First-principles data

crystal & space group & case & functional & remark & result \\
\hline
W₃Sr₂O₈ & C2/m, No. 12 & on the lattice of Sr2V3O8 & DFT (PBEsol) & doubtful: a missing or small moment may come from starting with too little spin, or none & D(E) averaged from about 0.4 eV below to about 0.4 eV above EF 0.450 states/eV per atom \\
PtPd2NiGe4 & Pm & - & DFT (PBEsol) & - & ΔEf -0.48 eV per atom \\
SnTiCa₂PN₃ & Pm, No. 6 & - & r2SCAN meta-GGA & - & volume 14.9 Å3/atom \\
GaV₃C & Cmcm, No. 63 & at 6 GPa & r2SCAN meta-GGA & - & largest C–ligand distance in the first coordination shell 2.012 Å; relative volume change -2.878 % \\
VTi₃Li₂O₈ & P4₃32, No. 212 & - & DFT (PBEsol) & not the ground state & ΔEf -2.82 eV per atom \\
ZnSc2GeN4 & I-42m & - & DFT (PBEsol) & - & volume 12.8 Å3/atom \\
La₂Na₂AsCl₅ & I4/mmm, No. 139 & - & PET-OMat-S+D3(BJ) (machine-learned potential) & - & ΔEf -2.01 eV per atom \\
C₁₄H₂₄N₂NiO₁₅P₄ & C2/c, No. 15 & - & LDA+U & - & net magnetization 0.03 μB per atom \\
Hg₂Cd₂MgTe₅ & Imm2, No. 44 & +4.5% biaxial strain in the (001) plane, other dimensions held & DFT (PBEsol) & doubtful: the gap is so narrow that the bands may be crossed or inverted & theoretical Eg (direct) 0.018 eV \\
Bi₁₀NbZrLa₆ & P-31m, No. 162 & - & DFT (PBEsol) & - & D(E) averaged from about 0.4 eV below to about 0.4 eV above EF 0.508 states/eV per atom \\
AlB4NAs4 & R3m & at 5 GPa & WC & - & theoretical Eg 0.00 eV \\
IrAsO₄ & C2/c, No. 15 & - & optB88-vdW & - & D(E) averaged from about 0.4 eV below to about 0.4 eV above EF 0.405 states/eV per atom \\
CdAl4SbAs3Se & Pm & +2.25% biaxial strain in the (100) plane & DFT (PBEsol) & - & theoretical Eg 0.61 eV \\
Pb2CaNSb & P4/mmm & - & DFT (PBEsol) & - & D(E) averaged from about 0.2 eV below to about 0.2 eV above EF 0.378 states/eV per atom \\
Ti3Al2Cu & P-3m1 & - & MVS & - & D(E) averaged from about 0.2 eV below to about 0.2 eV above EF 0.752 states/eV per atom \\
V6GeSi & Pm-3 & at 6 GPa & AM05 & - & D(E) averaged from about 0.2 eV below to about 0.2 eV above EF 1.442 states/eV per atom \\
Ga₂Al₂N₃As & P3m1, No. 156 & -2.4% uniaxial strain along [0001] & PET-OMat-S (machine-learned potential) & - & volume 13.5 Å3/atom \\
Cd₃Sn₂Se₂Te₃ & C2/m, No. 12 & - & DFT (PBEsol) & - & volume 26.5 Å3/atom \\
GeTiO₃ & P4mm, No. 99 & at 12 GPa & AM05 & - & volume 11.1 Å3/atom \\
GdCdAsO & P4/nmm & -2.4% biaxial strain in the (001) plane & PET-OMat-S (machine-learned potential) & - & volume 19.3 Å3/atom \\
Sn₇S₆Se & R-3, No. 148 & +2.25% biaxial strain in the (11-20) plane, other dimensions held & DFT (PBEsol) & - & E(ε) − E(0) 9.993 meV per atom; mean in-plane normal stress in the tension-positive convention 2.869 GPa \\
Cu₂IrBa & R-3m, No. 166 & - & DFT (PBEsol) & - & bulk modulus B0 81 GPa \\
Ge₃Si₂C & P3m1, No. 156 & at 2 GPa & rMS-RPBEl & - & D(E) averaged from about 0.4 eV below to about 0.4 eV above EF 0.114 states/eV per atom \\
Ga₃Pt₂Mg₂ & C2/m, No. 12 & - & r2SCAN meta-GGA & - & D(E) averaged from about 0.2 eV below to about 0.2 eV above EF 0.243 states/eV per atom \\